Task: estimate the r2SCAN on HSE06 geometries result for a vacancy–Y defect pair (VN–YAl) in wurtzite aluminum nitride (P6$_{3}$mc, hexagonal) (charge +2, spin 1/2, about Cs symmetry, nucleus: N with 4 Al at 1.84 to 1.92 Å, 1.84 Å from the atom with the most spin, mean of 2 alike) (remark: in a test radical the isotropic part was over 25% off the all-electron value).
Answer: isotropic ¹⁴N hyperfine coupling a 9.06 MHz and axial ¹⁴N hyperfine coupling b (A∥ = a + 2b) 2.15 MHz

Task: estimate the r2SCAN on HSE06 geometries result for a vacancy–O defect pair (VB–ON) in h-boron nitride (at the measured lattice, charge 0, spin 1, about C2v symmetry, nucleus: N with 3 B at 1.44 to 1.45 Å, 2.37 Å from the atom with the most spin, mean of 2 alike) (remark: in a test radical the isotropic part was over 25% off the all-electron value).
Answer: isotropic ¹⁴N hyperfine coupling a 7.45 MHz and axial ¹⁴N hyperfine coupling b (A∥ = a + 2b) 1.54 MHz

Q: What does HSE06 give for Al on Ga's site next to Be on Ga's site in wurtzite GaN (P63mc) (charge 0, spin 1/2, about Cs symmetry, nucleus: N with 4 Ga at 1.95 Å, 2.99 Å from the atom with the most spin, mean of 2 alike)?
A: The isotropic ¹⁴N hyperfine coupling a is 3.75 MHz, the axial ¹⁴N hyperfine coupling b (A∥ = a + 2b) is 2.42 MHz, the quadrupole coupling eQVzz/h of ¹⁴N is 0.20 MHz, the field-gradient asymmetry η is 0.21, the net spin on the atom (in its Voronoi cell) is 0.042 electrons and the net s spin on the atom (in its PAW sphere) is 0.002 electrons.